DFT results

Y2Si2CN6 (Immm) by DFT-PBEsol => largest normal-mode wavenumber at the simulation cell's Brillouin-zone center 2072 cm-1
NaLi3Be2Te4 (Cm) by DFT-HSE06 => largest normal-mode wavenumber at the simulation cell's Brillouin-zone center 456.3 cm-1
CuCN2 (Cmcm) by PET-OMat-S (machine-learned potential) => largest normal-mode wavenumber at the simulation cell's Brillouin-zone center 1943 cm-1
SrYAgSeTe2 (Cmcm) by DFT-HSE06 => largest normal-mode wavenumber at the simulation cell's Brillouin-zone center 173.5 cm-1
BaSrZnSeO6 (F-43m) by PBEsol+D3(BJ) => largest normal-mode wavenumber at the simulation cell's Brillouin-zone center 682.1 cm-1
MgZn2SSe2 (Cmc21) by DFT-HSE06 => largest normal-mode wavenumber at the simulation cell's Brillouin-zone center 336.9 cm-1
FeCo2GaC (P4/mmm) by MACE-MPA-0 (machine-learned potential) => largest normal-mode wavenumber at the simulation cell's Brillouin-zone center 602.8 cm-1
wurtzite ZnO by DFT-PBEsol => largest normal-mode wavenumber at the simulation cell's Brillouin-zone center 530.1 cm-1
Ca3VO4 (Cmmm) by DFT-HSE06 (remark: not the ground state) => largest normal-mode wavenumber at the simulation cell's Brillouin-zone center 517.6 cm-1, largest local spin magnetic moment μ_spin 2.478 Bohr magnetons
CsYIn2Br6 (R3) by DFT-r2SCAN => largest normal-mode wavenumber at the simulation cell's Brillouin-zone center 177.5 cm-1
LuVSe4 (I41/a) by SevenNet-l3i5 (machine-learned potential) => largest normal-mode wavenumber at the simulation cell's Brillouin-zone center 322.3 cm-1
Cs2Ag2HfSeS3 (P1) by DFT-HSE06 => largest normal-mode wavenumber at the simulation cell's Brillouin-zone center 366.6 cm-1, energy of mixing ΔE_mix (reference states: Cs2Ag2HfSe4 and Cs2Ag2HfS4, both in space group C222) 0.507 meV atom⁻¹